Calculated properties

Calculations on Y4As3Sb [Cmmm] with HSE yield a θD from the mean sound velocity of 337.7 K.
Calculations on Mg5CdTe3Se3 [Pmm2] with PET-OMat-S (machine-learned potential) yield a θD from the mean sound velocity of 291.8 K.
Calculations on BaIn2O4 [I4_1/amd] with GGA-PBEsol yield a θD from the mean sound velocity of 260.0 K.
Calculations on CaMg5Sb4 [P-3m1] with r²SCAN yield a θD from the mean sound velocity of 259.3 K.
With GGA-PBEsol, we obtain for AgCu5 [Cmmm] a θD from the mean sound velocity of 331.1 K.
With GGA-PBEsol, we obtain for ZnSbInS4 [Imma] a θD from the mean sound velocity of 271.2 K.
Calculations on BaSrCa2O8 [C2/m] with SevenNet-l3i5 (machine-learned potential) (remark: doubtful: it relaxed to a cell whose proportions differ from the given one's by over 8%) yield a θD from the mean sound velocity of 344.6 K.
Calculations on AuBiOSe [Cmme] with GGA-PBEsol yield a θD from the mean sound velocity of 206.3 K.